formula  case  theory  remark  electronic adsorption energy ΔE_ads, exothermic negative [eV]
NbCl5 adsorbed on the α-cristobalite SiO2 (101) surface (4.9 single silanols nm⁻²)  molecular adsorption, coverage 0.61 nm⁻²  ωB97M-V//r2SCAN+rVV10  the same calculation in r2SCAN+rVV10 missed its lab check  -1.11